| Compound | System | Functional | Remark | Result |
|---|---|---|---|---|
| Ti in the symmetric tilt Σ3(112)/[11̄0] GB of fcc Cu | one solute atom per 0.63 nm² | DFT-r2SCAN | only its sign was checked against measurements | Rice-Wang change in cleavage work per impurity atom (negative when embrittling), impurity left in place on cleavage 0.32 eV; change in ideal work of separation per area, solute remaining where cleavage leaves it 0.08 J/m^2 |
| substitutional Mg on Ni sites at the (110) twin boundary of MnP-type NiSi | one solute atom per 0.68 nm² | DFT-PBEsol | not checked against measurements; the fracture surfaces are metastable | Rice-Wang strengthening energy per solute atom (positive = strengthening, negative = embrittling), solute in its most stable site on either fracture surface -2.48 eV |
| S substituting for Si at the coincidence interface of tetragonal MoSi2(110) with bcc Ta(110) | one solute atom per 1.06 nm², matched at 3:7 surface cells, rotated by 24.7°, Ta strained by 1.4% and -3.1% | RPBE | the same calculation in r2SCAN missed its lab check; an idealized interface, with no sites tried inside the Ta; the conductor would break within itself first | ΔW_sep per solute atom (Rice-Wang), solute on the MoSi₂ fracture surface, negative for embrittlement -1.50 eV |
| Ag at the coincidence interface of Mo(001) with TiN(001) | one solute atom per 0.79 nm², matched at 8:9 surface cells, rotated by 45°, TiN strained by -0.7% and -0.7% | RPBE | the same calculation in r2SCAN missed its lab check; an idealized interface, with no sites tried inside the TiN | solute-induced change in the work of separation per solute atom in the Rice-Wang model, solute on the Mo side after fracture (negative = embrittling) -0.39 eV |
| interstitial O at the coincidence interface of Si-terminated CoSi2(111) with bcc Ta(110) | one solute atom per 1.22 nm², matched at 5:8 surface cells, rotated by 24.7°, Ta strained by 0.5% and -1.5% | DFT-PBEsol | the same calculation in r2SCAN missed its lab check; an idealized interface, with no sites tried inside the Ta; the conductor would break within itself first | solute-induced change in the work of separation per solute atom in the Rice-Wang model, solute on the Ta side after fracture (negative = embrittling) -1.33 eV |
| Cl substituting for Ni at the coincidence interface of Pnma NiSi(010) with Ta-terminated WC-type TaN(0001) | one solute atom per 1.42 nm², matched at 5:19 surface cells, rotated by 7.4°, TaN strained by 3.5% and -3% | RPBE | the same calculation in r2SCAN missed its lab check; an idealized interface, with no sites tried inside the TaN; the conductor would break within itself first | ΔW_sep per solute atom (Rice-Wang), solute on the TaN fracture surface, negative for embrittlement -4.24 eV |
| Cl at the Mo(110)/TaN(0001) coincidence interface with N-terminated WC-type TaN | one solute atom per 1.05 nm², matched at 15:14 surface cells, rotated by 0.4°, TaN strained by 1.4% and -0.7% | DFT-PBEsol | the same calculation in r2SCAN missed its lab check; an idealized interface, with no sites tried inside the TaN; the fracture surfaces are metastable | ΔW_sep per solute atom (Rice-Wang), solute on the TaN fracture surface, negative for embrittlement -5.04 eV |
| hcp Ru (101̄2)[12̄10] symmetric tilt grain boundary containing Cu | one solute atom per 0.69 nm² | RPBE | only its sign in r2SCAN was checked against measurements | Rice-Wang strengthening energy per solute atom (positive = strengthening, negative = embrittling), solute in its most stable site on either fracture surface -0.82 eV |
| fluorine at the coincidence interface joining Rh(111) to a graphene bilayer | one solute atom per 0.81 nm², matched at 13:16 surface cells, rotated by 13.9°, graphene strained by -1.6% and -1.6% | r²SCAN+rVV10 | the same calculation in r2SCAN missed its lab check; an idealized interface, with no sites tried inside the graphene; the host has moments that may be an artifact | solute-induced change in the work of separation per solute atom in the Rice-Wang model, solute on the Rh side after fracture (negative = embrittling) -0.63 eV; W_sep(segregated) − W_sep(clean), solute on the Rh free surface -0.12 J/m^2 |
| F segregant at the coincidence interface between Mo(110) and β-Si₃N₄(0001) | one solute atom per 1.05 nm², matched at 15:2 surface cells, rotated by 19.5°, Si3N4 strained by 3.6% and 1.5% | RPBE | the same calculation in r2SCAN missed its lab check; an idealized interface, with no sites tried inside the Si3N4; a lower, rearranged form isn't counted; the fracture surfaces are metastable; includes a transfer of charge that parted faces wouldn't have | ΔW_sep per solute atom (Rice-Wang), solute on the Si₃N₄ fracture surface, negative for embrittlement -2.23 eV |
| Ti at the coincidence interface of Cu(111) with O-terminated α-quartz SiO2(0001) | one solute atom per 0.66 nm², matched at 4:1 surface cells, rotated by 0°, SiO2 strained by 2.8% and 2.8% | DFT-r2SCAN | this method missed its lab check; an idealized interface, with no sites tried inside the SiO2; the conductor would break within itself first; the bare oxygen-rich face may have a lower form | solute-induced change in the work of separation per solute atom in the Rice-Wang model, solute on the Cu side after fracture (negative = embrittling) 2.78 eV; W_sep(segregated) − W_sep(clean), solute on the Cu free surface 0.67 J/m^2 |
| interstitial C at the coincidence interface of tetragonal MoSi2(110) with N-terminated wurtzite AlN(000-1) | one solute atom per 0.71 nm², matched at 4:9 surface cells, rotated by 0.1°, AlN strained by -2.8% and -3.1% | DFT-PBEsol | the same calculation in r2SCAN missed its lab check; an idealized interface, with no sites tried inside the AlN; the fracture surfaces are metastable; the conductor would break within itself first; includes a transfer of charge that parted faces wouldn't have | ΔW_sep per solute atom (Rice-Wang), solute on the AlN fracture surface, negative for embrittlement -3.71 eV |
| H at the Cu(111)/TaN(0001) coincidence interface with N-terminated WC-type TaN | one solute atom per 0.66 nm², matched at 4:3 surface cells, rotated by 30°, TaN strained by -0.6% and -0.6% | DFT-PBEsol | the same calculation in r2SCAN missed its lab check; an idealized interface, with no sites tried inside the TaN; the fracture surfaces are metastable | ΔW_sep per solute atom (Rice-Wang), solute on the TaN fracture surface, negative for embrittlement -1.62 eV |
| Mn at the coincidence interface of Cu(001) with TiN(001) | one solute atom per 0.83 nm², matched at 13:9 surface cells, rotated by 33.7°, TiN strained by 1.5% and 1.5% | DFT-r2SCAN | this method missed its lab check; an idealized interface, with no sites tried inside the TiN | ΔW_sep per solute atom (Rice-Wang), solute on the TiN fracture surface, negative for embrittlement 2.32 eV; segregation-induced change in W_sep per unit area (solute staying on the TiN fracture surface) 0.45 J/m^2 |
| Th at the Ir(111)/TaN(0001) coincidence interface with Ta-terminated WC-type TaN | one solute atom per 1.02 nm², matched at 16:13 surface cells, rotated by 13.9°, TaN strained by 2.7% and 2.7% | DFT-r2SCAN | this method missed its lab check; an idealized interface, with no sites tried inside the TaN; the host has moments that may be an artifact; the conductor would break within itself first | solute-induced change in the work of separation per solute atom in the Rice-Wang model, solute on the Ir side after fracture (negative = embrittling) -3.79 eV; W_sep(segregated) − W_sep(clean), solute on the Ir free surface -0.59 J/m^2 |
| Co solute at the Σ5(310)[001] STGB in fcc Ir | one solute atom per 0.94 nm² | DFT-r2SCAN | only its sign was checked against measurements | Rice-Wang change in cleavage work per impurity atom (negative when embrittling), impurity left in place on cleavage 0.18 eV; change in ideal work of separation per area, solute remaining where cleavage leaves it 0.03 J/m^2 |